Calculated properties

With linear response in PBEsol, we obtain for hexagonal HfTiAl (P6₃/mmc, no. 194) a λ of 0.45.